Simulation summary

Formula & Space group & Functional & (ρλ)_max (worst axis) [10⁻¹⁶ Ω m²] & Mean plasma frequency ω_p,∥ parallel to the layers [eV] \\
\hline
Ta₂BSe₂ & P3̄m1, no. 164 & r²SCAN+D4 & 402.1 & 4.68 \\